Calculated properties

monoclinic HfO2 (space group P21/c), Ba on Hf's site next to Ta on Hf's site, charge -2, spin 1/2, about C1 symmetry, nucleus: Hf with 7 O at 2.05 to 2.25 Å, 3.49 Å from the atom with the most spin by r²SCAN on HSE06 geometries -> local spin population from Voronoi analysis 0.005 electrons
zircon-type HfSiO4, nearest-neighbor La_Hf–La_Hf pair, charge -1, spin 1/2, about C2h symmetry, nucleus: Si with 4 O at 1.60 to 1.61 Å, 1.61 Å from the atom with the most spin, mean of 2 alike by PBEsol on HSE06 geometries -> local spin population from Voronoi analysis -0.004 electrons
monoclinic ZrO2 (space group P21/c), La on Zr's site next to Nb on Zr's site, charge -1, spin 1/2, about C1 symmetry, nucleus: La with 7 O at 2.27 to 2.45 Å, part of the defect, 3.37 Å from the atom with the most spin by r²SCAN on HSE06 geometries -> local spin population from Voronoi analysis 0.002 electrons
tetragonal rutile SnO2, nearest-neighbor V_Sn–Sb_Sn pair, charge -2, spin 1/2, about C1 symmetry, nucleus: Sn with 6 O at 1.94 to 2.10 Å, 4.73 Å from the atom with the most spin by HSE06 (remark: not fully relaxed) -> local spin population from Voronoi analysis 0.000 electrons
alpha-Al2O3, Ir_i, charge 0, spin 1/2, about C1 symmetry, nucleus: Ir with 5 O at 2.01 to 2.48 Å and 1 Al at 2.18 Å, part of the defect and with the most spin by PBEsol on HSE06 geometries (remark: this charge is never the stable one) -> local spin population from Voronoi analysis 0.692 electrons
4H-SiC, nearest-neighbor F_C–Be_Si pair, 4H polytype, charge 0, spin 1/2, on the hexagonal site of Si and the quasi-cubic site of C, about C1 symmetry, nucleus: Si with 4 C at 1.87 to 1.89 Å, 2.92 Å from the atom with the most spin by PBEsol on HSE06 geometries (remark: this charge is never the stable one) -> local spin population from Voronoi analysis 0.027 electrons
ZB GaAs, Fe_i, charge +2, spin 2, about C3v symmetry, nucleus: Fe with 4 As at 2.48 to 2.61 Å and 6 Ga at 2.86 to 3.00 Å, part of the defect and with the most spin by HSE06 -> local spin population from Voronoi analysis 3.421 electrons, integrated s spin density inside the atomic PAW sphere 0.023 electrons, net p-electron spin within the atom's projector augmented-wave sphere 0.025 electrons, d-orbital spin population in the atom's PAW sphere 3.298 electrons
hexagonal La2O3 (space group P-3m1), Si on La's site next to interstitial H, charge +1, spin 1/2, about C1 symmetry, nucleus: Si with 4 O at 1.64 to 1.67 Å, part of the defect, 4.07 Å from the atom with the most spin by DD-PBE0 on HSE06 geometries (remark: this charge is never the stable one; probably depends on the cell's size) -> local spin population from Voronoi analysis 0.003 electrons
Si2N2O (space group Cmc21, orthorhombic), nearest-neighbor F_O–F_O pair, charge -1, spin 1/2, about Cs symmetry, nucleus: Si with 3 N at 1.77 to 1.80 Å and 2 F at 1.89 to 1.91 Å, with the most spin, mean of 2 alike by r²SCAN on HSE06 geometries (remark: this charge is never the stable one) -> local spin population from Voronoi analysis 0.259 electrons
diamond cubic Si (space group Fd-3m), Ga on Si's site next to S on Si's site, charge 0, spin 1/2, about C3v symmetry, nucleus: Si with 4 Si at 2.36 to 2.37 Å, 5.88 Å from the atom with the most spin, mean of 6 alike by PBEsol on HSE06 geometries (remark: probably depends on the cell's size) -> local spin population from Voronoi analysis 0.008 electrons
Ge-I, Pt_Ge, at the measured lattice, charge +1, spin 1/2, about C3v symmetry, nucleus: Pt with 4 Ge at 2.41 Å, part of the defect and with the most spin by PBEsol on HSE06 geometries (remark: sensitive to the k-mesh) -> local spin population from Voronoi analysis 0.199 electrons
alpha-quartz SiO2, nearest-neighbor S_O–B_Si pair, charge +2, spin 1/2, about C1 symmetry, nucleus: Si with 3 O at 1.58 to 1.60 Å and 1 S at 2.36 Å, 2.36 Å from the atom with the most spin by r²SCAN on HSE06 geometries -> local spin population from Voronoi analysis -0.004 electrons
HfZrO4 (space group Pc), La on Zr's site next to W on Hf's site, polar orthorhombic phase, Hf and Zr in alternate (001) planes, charge -3, spin 1, about C1 symmetry, nucleus: Zr with 7 O at 2.06 to 2.22 Å, 3.46 Å from the atom with the most spin by r²SCAN on HSE06 geometries -> local spin population from Voronoi analysis 0.010 electrons
wurtzite AlN (space group P63mc, hexagonal), Pt_Al, charge +1, spin 1, about C3v symmetry, nucleus: Al with 4 N at 1.87 to 1.91 Å, 2.99 Å from the atom with the most spin, mean of 3 alike by DD-PBE0 on HSE06 geometries -> local spin population from Voronoi analysis 0.002 electrons